First-principles data

Compound, Symmetry, Case, Method, Mean strain normal to the load axis [%]
Co2B, I4/mcm, uniaxial strain ∥ [110]: +1%, GGA-PBEsol, -0.357